DFT results

scalar-relativistic r2SCAN run on an isolated pair of neutral Os and Hg atoms, lowest electronic state found, relative to the separate atoms (remark: not checked against measurements; lacks spin-orbit coupling, which matters here) finished: interaction energy at a separation of 1.2 Å = 138.0 eV, interaction energy at a separation of 1.3 Å = 90.01 eV, interaction energy at a separation of 1.4 Å = 59.19 eV, interaction energy at a separation of 1.5 Å = 39.17 eV, interaction energy at a separation of 1.6 Å = 26.09 eV, interaction energy at a separation of 1.8 Å = 11.05 eV
HSE06 ΔSCF on r2SCAN geometries run on amorphous In-Ga-Zn oxide (In:Ga:Zn = 1:4:1), Zn atom (neighbours O at 1.99, 2.04, 2.04, 2.07 and 2.08 Å; nearest metal Ga at 2.94 Å), defect-free, quenched sample 5 (remark: not checked against measurements; a learned potential made the glass) finished: Zn 2p XPS binding energy shift vs. the mean over Zn atoms in the defect-free film = -0.62 eV
RPBE at r2SCAN's lattice run on monoclinic zirconium dioxide, pair made of substitutional N on the O site and substitutional Ca on the Zr site, charge +3, at a 3-fold site of O, C1 symmetry, local vibrational mode: the 2nd highest of 3, mainly a stretch of O-N (remark: its lab check passed, but had no case like this; the structure may be metastable in r2SCAN) finished: harmonic frequency = 1136 cm⁻¹
r2SCAN meta-GGA run on an extra Bi atom in amorphous Ta50Si20N30, relaxed from the largest voids, mean over sites (remark: not checked against measurements; a learned potential made the glass; an estimate, as the glass settled further at some sites) finished: solution energy relative to bulk Bi = 2.27 eV